When SrTiN₂ (space group P4/nmm, no. 129) is calculated with the RPA on a reaction (on r²SCAN's orbitals), the energy given off on taking up O2 by the RPA is 7.61 eV per molecule.
When ScAlTe₃ (space group Ama2, no. 40) is calculated with the RPA on a reaction (on r²SCAN's orbitals, with some energies from r²SCAN+rVV10) (remark: with the correction of another form of a product), the energy given off on taking up O2 by the RPA is 9.54 eV per molecule.
We ran the RPA on a reaction (on r²SCAN's orbitals) on Cd₄TeSeS₂ (space group I-4, no. 82) (reaction: uptake_O2) and found that its energy given off on taking up O2 by the RPA is 3.78 eV per molecule.
We ran the RPA on a reaction (on r²SCAN's orbitals) on orthorhombic CdP₂ and found that its energy given off on taking up O2 by the RPA is 6.40 eV per molecule.
When CuBeGaSe₃ (space group Cm, no. 8) is calculated with the RPA on a reaction (on r²SCAN's orbitals), the energy given off on taking up O2 by the RPA is 8.33 eV per molecule.